First-principles data

CsCaSbCl6 (space group P312), (11-20) surface, 3.5 Å film | r2SCAN | EA: 4.02 eV
ScPd₁₄Zn (space group No. 123) | r²SCAN+SOC | average DOS within approximately ±0.4 eV of the Fermi level: 1.026 states/eV per atom
HfSnS₄, P substitutional on S (next to 1 Hf and 2 Sn) in a sheet, 12.5% P substitution | HSE06 | calculated maximum bandgap in the neighbourhood of the Fermi energy: 1.296 eV | calculated gap between the highest occupied and lowest unoccupied levels: 1.296 eV | total spin moment ms of the cell: 1 Bohr magnetons | maximum site-projected spin moment: 0.509 Bohr magnetons
ZrTiMoCu (space group No. 216), Cr substitutional on Ti, sublattice concentration 1/8 | r²SCAN+rVV10 (remark: doubtful) | substitution energy: 1.16 eV